| Crystal | System | Theory | Remark | Stable charge state at the Si VBM [e] | Thermodynamically stable charge state for EF at the Si CBM [e] |
|---|---|---|---|---|---|
| a Si dangling bond (backed by two N and one O) with added O near the interface of Si4O5N2 on Si(001) | 4.1 Å into the amorphous Si4O5N2 from interface 1 | hybrid DFT (HSE06) | one site in one model; shallow levels aren't counted; a lower structure may be missing; the passivant also bonds to other atoms; its rebonding leaves an atom further out short of a bond | 1 | -1 |
| a Si dangling bond (backed by three O) with added S near the interface of SiO2 on Si(110) | 4.3 Å into the amorphous SiO2 from interface 2 | DFT (r2SCAN) | one site in one model; shallow levels aren't counted; a lower structure may be missing | 0.00 | -1 |